Within r2SCAN+rVV10, perovskite BaZrO3 with 2 Gd for Ba and 1 Ba vacancy in 8 formula units (lowest arrangement found, stress-free, space group Pmm2, pseudocubic axes a ≤ b ≤ c) (remark: not checked against measurements; includes local shifts around the defects) is found to have a mean polar displacement Δ_Zr along a of 0.081 angstrom, an average b-axis polar displacement of zirconium atoms of 0.000 angstrom and an average Zr polar off-centering along c of 0.000 angstrom.